the gas-phase reaction Ru(iPr-amd)3 + H2O → Ru(OH)(iPr-amd)2 + HiPr-amd, iPr-amd: N,N'-diisopropylacetamidinato by PBE0-D3(BJ) (remark: not checked against measurements; the saddle lies below the separated products; the barrier from the reactants' complex may be much higher) -> enthalpy of activation, ΔH‡, at T = 298 K for a single step, with separated reactants as the zero of enthalpy 59.9 kJ/mol, single-step activation entropy from isolated reactants at T = 298 K, p = 1 bar -174 J/(mol K)
gas-phase reaction Ir(iPr-amd)(chd) + H2 → IrH(chd) + HiPr-amd, chd: 1,3-cyclohexadiene, iPr-amd: N,N'-diisopropylacetamidinato by ωB97M(2)//PBE0-D3(BJ) (remark: not checked against measurements; the saddle lies below the separated products; oxidative addition wasn't searched) -> enthalpy of activation, ΔH‡, at T = 298 K for a single step, with separated reactants as the zero of enthalpy 53.7 kJ/mol
gas-phase abstraction from YCl<sub>3</sub> by atomic hydrogen to form YCl<sub>2</sub> and HCl by ωB97M-V//ωB97X-D3(BJ) (remark: this method missed its lab check on activation energies; the saddle lies below the separated products) -> ΔH‡ (298 K, doublet path, vs. separated reactants) 59.2 kJ/mol
gas-phase reaction ZrCp(NMe2)3 + NH3 → Zr(NH2)(NMe2)3 + CpH by CCSD(T)//PBE0-D3(BJ) (remark: not checked against measurements; the barrier from the reactants' complex may be much higher) -> enthalpy of activation, ΔH‡, at T = 298 K for a single step, with separated reactants as the zero of enthalpy 134.3 kJ/mol
gas-phase reaction Ga(NEt2)3 + HF → GaF(NEt2)2 + HNEt2 by r²SCAN-D4//PBE0-D3(BJ) (remark: not checked against measurements; the reactants first form a complex; the barrier from the reactants' complex may be much higher) -> enthalpy of activation, ΔH‡, at T = 298 K for a single step, with separated reactants as the zero of enthalpy -57.6 kJ/mol
gas-phase reaction Si(nPr)Cl3 → SiHCl3 + propene by PBE0-D3(BJ) (remark: not checked against measurements) -> enthalpy of activation, ΔH‡, at T = 298 K for one step 309.5 kJ/mol, entropy change from reactants to transition state at 298 K and 1 bar, one step -4 J/(mol K)
the gas-phase reaction Hf(CH3O)(MeCp)2(CH3) + B(OH)(OSiH3)2 → Hf(OB(OSiH3)2)(CH3O)(MeCp)(CH3) + MeCpH, second reactant: a molecular model of boron's hydroxyl; surface modeled: silica; MeCpH: 1-methylcyclopentadiene by r²SCAN-D4//ωB97X-D3(BJ) (remark: not checked against measurements; part of the path wasn't followed, so the barrier may be higher) -> activation enthalpy at 298 K relative to the separated reactants on the singlet surface 45.2 kJ/mol
MoF<sub>5</sub> + HI → MoF<sub>4</sub>I + HF (gas-phase protonolysis) by PW6B95-D3(BJ)//ωB97X-D3(BJ) (remark: the same calculation in ωB97M-V missed its lab check on activation energies) -> ΔH‡ (298 K, doublet path, vs. separated reactants) 11.1 kJ/mol
gas-phase reaction ZrCl3(NHEt) → ZrHCl3 + HN=CHMe by CCSD(T)//PBE0-D3(BJ) (remark: not checked against measurements; the saddle lies below the separated products) -> enthalpy of activation, ΔH‡, at T = 298 K for one step 163.0 kJ/mol
gas-phase reaction SiH3I → SiHI + H2 by optB88-vdW//PBE0-D3(BJ) (remark: the same calculation in ωB97M-V missed its lab check on main-group barriers) -> ΔH‡ at 298 K for one step 223.1 kJ/mol
the gas-phase reaction WCp2H2 + HF → WCp2HF + H2 by CCSD(T)//PBE0-D3(BJ) (remark: not checked against measurements; the barrier from the reactants' complex may be much higher) -> enthalpy of activation, ΔH‡, at T = 298 K for a single step, with separated reactants as the zero of enthalpy 176.0 kJ/mol
gas-phase reaction Ti(OMe)4 + H2O → Ti(OH)(OMe)3 + MeOH by ωB97M(2)//PBE0-D3(BJ) (remark: not checked against measurements; the saddle lies below the separated products; the barrier from the reactants' complex may be much higher) -> enthalpy of activation, ΔH‡, at T = 298 K for a single step, with separated reactants as the zero of enthalpy 7.9 kJ/mol
the gas-phase reaction Al(CH3CH(CH3)O)I2 → Al(CH3)I2 + CH3CHO by ωB97M-V//PBE0-D3(BJ) (remark: this method missed its lab check on main-group barriers; the saddle lies below the separated products) -> ΔH‡ at 298 K for one step 146.6 kJ/mol
gas-phase reaction Mo(NMe2)5 → MoH(NMe2)4 + MeN=CH2 by ωB97M-V//PBE0-D3(BJ) (remark: not checked against measurements) -> enthalpy of activation, ΔH‡, at T = 298 K for one step 117.7 kJ/mol, single-step barrier height in Gibbs free energy at 298 K and 1 bar 118 kJ/mol, single-step barrier height in Gibbs free energy at 500 K and 1 bar 118 kJ/mol, single-step barrier height in Gibbs free energy at 700 K and 1 bar 117 kJ/mol
gas-phase reaction Hf(CH3O)3Cp + C6H5OH → Hf(OC6H5)(CH3O)3 + CpH, second reactant: a molecular model of a phenolic hydroxyl; surface modeled: an oxidised carbon mask, or a resist by PBE0-D3(BJ)//ωB97X-D3(BJ) (remark: not checked against measurements; part of the path wasn't followed, so the barrier may be higher) -> activation enthalpy at 298 K relative to the separated reactants on the singlet surface 45.1 kJ/mol
gas-phase reaction Si(OCH3)3(CH2CH2CH3) + SiH3NHSiH3 → Si(OCH3)2(N(SiH3)2)(CH2CH2CH3) + CH3OH, second reactant: a molecular model of an imide bridge; surface modeled: silicon nitride by PBE0-D3(BJ)//ωB97X-D3(BJ) (remark: not checked against measurements) -> activation enthalpy at 298 K relative to the separated reactants on the singlet surface 116.1 kJ/mol
the gas-phase protolysis SiBr4 + HCl → SiBr3Cl + HBr by PW6B95-D3(BJ)//ωB97X-D3(BJ) (remark: the same calculation in ωB97M-V missed its lab check on activation energies) -> activation enthalpy at 298 K relative to the separated reactants on the singlet surface 155.7 kJ/mol
the gas-phase reaction Si(CH3)3(OCH3) + SiH3OH → Si(CH3)3(OSiH3) + CH3OH, second reactant: a molecular model of a lone silanol, in its smallest model; surface modeled: silica by ωB97M-V//ωB97X-D3(BJ) (remark: not checked against measurements) -> activation enthalpy at 298 K relative to the separated reactants on the singlet surface 98.8 kJ/mol
gas-phase reaction SbH3 + HF → SbH2F + H2 by PBE0-D3(BJ) (remark: not checked against measurements; the barrier from the reactants' complex may be much higher) -> enthalpy of activation, ΔH‡, at T = 298 K for a single step, with separated reactants as the zero of enthalpy 137.9 kJ/mol, single-step activation entropy from isolated reactants at T = 298 K, p = 1 bar -116 J/(mol K)
the gas-phase reaction Si2H6 + H2O → SiH2(SiH3)(OH) + H2 by ωB97M-V//PBE0-D3(BJ) (remark: not checked against measurements; the barrier from the reactants' complex may be much higher) -> enthalpy of activation, ΔH‡, at T = 298 K for a single step, with separated reactants as the zero of enthalpy 149.6 kJ/mol, Gibbs free energy of activation at 298 K and 1 bar (one step, relative to separated reactants) 188 kJ/mol, Gibbs free energy of activation at 500 K and 1 bar (one step, relative to separated reactants) 216 kJ/mol, Gibbs free energy of activation at 700 K and 1 bar (one step, relative to separated reactants) 243 kJ/mol
gas-phase reaction MoH2Cp2 → MoCp2 + H2 by r²SCAN+rVV10//ωB97M-V (remark: the same calculation in ωB97M-V missed its lab check on main-group barriers; a bond opens before this saddle, over an unknown barrier; the products need a change of spin) -> ΔH‡ at 298 K for one step 155.6 kJ/mol
gas-phase ligand exchange Si(CH3)3(N(CH3)2) + Al(CH3)3 → Si(CH3)4 + Al(N(CH3)2)(CH3)2 by PBE0-D3(BJ)//ωB97X-D3(BJ) (remark: not checked against measurements) -> activation enthalpy at 298 K relative to the separated reactants on the singlet surface 55.1 kJ/mol
the gas-phase reaction WF6 + Si(OCH3)(OSiH3)3 → W(OSi(OSiH3)3)F5 + CH3F, second reactant: a molecular model of a methoxy group; surface modeled: silica by ωB97M-V//ωB97X-D3(BJ) (remark: not checked against measurements) -> activation enthalpy at 298 K relative to the separated reactants on the singlet surface 211.7 kJ/mol
the gas-phase reaction Si(NMe2)4 + HF → SiF(NMe2)3 + HNMe2 by r²SCAN-D4//PBE0-D3(BJ) (remark: not checked against measurements; the barrier from the reactants' complex may be much higher) -> enthalpy of activation, ΔH‡, at T = 298 K for a single step, with separated reactants as the zero of enthalpy 22.3 kJ/mol